{"compound": "elemental silicon (Si)", "space_group": "Fd-3m, No. 227", "system": "Si-site Sn impurity at the 90-degree Shockley partial dislocation, Burgers vector 1/6⟨112⟩, line along ⟨110⟩, glide plane (111), core structure: glide set, with the single-period reconstruction, one defect per 15.4 Å of line", "method": "HSE06 on r2SCAN geometries", "remark": "not checked against measurements", "most stable charge state at the dislocation core with the Fermi level at mid-gap [e]": 0.00, "lowest-formation-energy charge state in the bulk crystal, EF at midgap [e]": 0.00}
{"compound": "gaseous Mo(O)MeCl⁻", "system": "doublet, anion of: chloro(methyl)oxomolybdenum", "method": "r2SCAN-D4//ωB97X-D3(BJ)", "electronic energy of the quartet relative to the doublet [eV]": 0.08}
{"compound": "monoclinic hafnium(IV) oxide", "space_group": "P21/c, No. 14", "system": "N_O–Al_Hf center, charge +1, spin 1/2, on the O site with 3 Hf at a mean 2.08 Å, about C1 symmetry, nucleus: N with 1 O at 1.37 Å, 1 Al at 1.88 Å and 1 Hf at 2.14 Å, part of the defect and with the most spin", "method": "r2SCAN on HSE06 geometries", "remark": "this charge is never the stable one", "quadrupolar coupling constant CQ for nitrogen-14 [MHz]": -6.06, "Voronoi spin population of the atom [electrons]": 0.742}
{"compound": "α-quartz silicon(IV) oxide", "system": "Ge_Si–C_O center, in the q = -2 charge state", "method": "DFT (r2SCAN)", "remark": "such values missed their lab check; the frozen core may make Si's shifts 10 to 20% too large", "defect-induced change in the 2p binding energy of one silicon atom 0.9 Å from the center of the defect (initial-state model, relative to the perfect crystal) [eV]": -2.48, "defect-induced change in the 2p binding energy of one silicon atom 2.7 Å from the center of the defect (initial-state model, relative to the perfect crystal) [eV]": -2.33, "defect-induced change in the 2p binding energy of one silicon atom 3.2 Å from the center of the defect (initial-state model, relative to the perfect crystal) [eV]": -1.66, "defect-induced change in the 2p binding energy of one silicon atom 5.0 Å from the center of the defect (initial-state model, relative to the perfect crystal) [eV]": -3.14}
{"compound": "gas-phase dissociation GaH2(OiPr) → GaH(OiPr) + H", "method": "PBE0-D3(BJ)//ωB97X-D3(BJ)", "remark": "not checked against measurements", "bond strength (BDE, 0 K) [eV]": 3.22}
{"compound": "ring opening of adsorbed cyclo[CCCCHCH] to adsorbed CCHCHCC on Al-terminated RuAl(100)", "method": "harmonic transition-state theory on RPBE//rev-vdW-DF2", "log10 of the forward rate constant in s⁻¹ at 200 °C": -3.7, "log10 of the forward rate constant in s⁻¹ at 300 °C": -0.7, "log10 of the forward rate constant in s⁻¹ at 400 °C": 1.4, "log10(k_rev/s⁻¹) at 300 °C": 4.9}
{"compound": "bixbyite diindium trioxide", "system": "H_i–N_O center, charge 0, C1 symmetry, local vibrational mode: the 2nd highest of 4, a bend or wag of H across its bond to N", "method": "DFT (r2SCAN)", "ν_harm [cm⁻¹]": 1012, "ω_harm (defect H → D) [cm⁻¹]": 724}
{"compound": "bare amorphous InGaZnO4", "system": "surface In atom (bonded to 4 O, and to Cl of the adsorbate; 1.2 Å below the adsorbate-free surface's top heavy atom) beside intact adsorbed ZrCl4, coverage 0.86 per nm²", "method": "HSE06 ΔSCF on r2SCAN+rVV10 geometries", "remark": "its lab check passed, but had no case like this; one small patch, and a learned potential made the glass", "ΔBE(In 3d5/2) vs. the substrate peak [eV]": 0.26}
{"compound": "clean TiN(100) surface", "system": "inhibitor layer of trimethylamine (bound by NMe3 → C3H8N* + ½ H2), 1.78 nm² surface unit cell", "method": "rev-vdW-DF2//r2SCAN+rVV10", "remark": "r2SCAN+rVV10 missed its lab check on layers' densities and losses; its electronic state is in doubt; this layer may not form", "saturation density of molecules, until sites are exhausted or further molecules bind over 0.5 eV more weakly than the first [molecules per nm²]": 2.8}
{"compound": "the reaction SiCl3CH3* → SiCl2CH3* + Cl* on Si-terminated tetragonal WSi2(112)", "method": "rev-vdW-DF2", "stretched Si-Cl bond length in the TS geometry (bond breaking) [Å]": 2.20, "ν‡ (magnitude of the imaginary frequency, fixed slab) [cm⁻¹]": 65, "Bader charge on the adsorbate in the transition state (net) [e]": -0.36, "E_ZPE(TS) − E_ZPE(IS) [eV]": -0.03}
{"compound": "substitutional fluorine impurity (F_O) in an amorphous oxide of In and Zn in the atomic ratio 1:3", "method": "hybrid DFT (HSE06)", "remark": "a learned potential made the glass; not checked against measurements; some sites trap no further electrons; some of its traps are shallow in r2SCAN, and may ionise in a larger cell", "spread (1σ) of the +1/-1 defect transition level over sites [eV]": 0.49}
{"compound": "bimolecular gas-phase exchange MoF6 + AlH3 → MoHF5 + AlH2F", "method": "transition-state theory with Eckart tunneling on ωB97M-V//ωB97X-D3(BJ)", "remark": "not checked against measurements; overstated, as the saddle lies below the reactants", "log₁₀ of the rate coefficient in cm³ molecule⁻¹ s⁻¹ at 100 °C in the high-pressure limit": -12.4, "log₁₀ of the rate coefficient in cm³ molecule⁻¹ s⁻¹ at 200 °C in the high-pressure limit": -12.3, "log₁₀ of the rate coefficient in cm³ molecule⁻¹ s⁻¹ at 300 °C in the high-pressure limit": -12.3, "log₁₀ of the rate coefficient in cm³ molecule⁻¹ s⁻¹ at 400 °C in the high-pressure limit": -12.3}